First-principles data

[hybrid DFT (HSE06)] Mg2Al2Se5 (P-3m1): calculated least direct gap = 2.06 eV
[hybrid DFT (HSE06)] Cs3Mg2Cl7 (I4/mmm): calculated least direct gap = 6.24 eV